{"formula": "Nb2NiAl3", "sg": "P63/mmc", "xc": "MVS", "density of states within about 0.4 eV of the Fermi level [states/eV per atom]": 0.473}
{"formula": "Zr2Co2Li", "sg": "Immm, orthorhombic", "xc": "mBEEF", "remark": "doubtful: the average over energy may be far from the value at the Fermi level itself, and can even change the other way", "density of states within about 0.2 eV of the Fermi level [states/eV per atom]": 0.770}
{"formula": "Sn2PtS6", "sg": "C2/m, monoclinic", "case": "-0.5% biaxial strain in the (001) plane", "xc": "PET-OMat-S+D3(BJ) (machine-learned potential)", "energy relative to the unstrained cell [meV/atom]": 0.264, "mean in-plane stress, positive in tension [GPa]": -0.430}
{"formula": "Ta2Se3", "sg": "P2_1/m, monoclinic", "case": "+3% biaxial strain in the (001) plane, other dimensions held", "xc": "HISS", "density of states within about 0.2 eV of the Fermi level [states/eV per atom]": 0.271, "energy relative to the unstrained cell [meV/atom]": 20.18, "mean in-plane stress, positive in tension [GPa]": 4.728}